First-principles data

According to r2SCAN, Y4Zr3O12 (space group P-1) has a root-mean-square displacement of Y along one axis at 0 K of 0.034 Å, a root-mean-square displacement of Zr along one axis at 0 K of 0.033 Å and a root-mean-square displacement of O along one axis at 0 K of 0.055 Å.

At the r2SCAN level, BaCa(BO3)F (space group Cm) shows a C11 of 124 GPa, a C12 of 55.1 GPa, a C13 of 49.3 GPa, a C22 of 155 GPa, a C23 of 45.6 GPa and a C33 of 128 GPa.